Computed values

Task: estimate the DFT-PBEsol result for AlRh$_2$NiC (P4/mmm) (remark: without LO-TO splitting).
Answer: highest-frequency Γ mode without LO–TO splitting 598 cm^-1